| compound | space group | theory | calculated minimum direct energy gap [eV] |
|---|---|---|---|
| monoclinic AlVO4 | P2/c | HSE | 2.881 |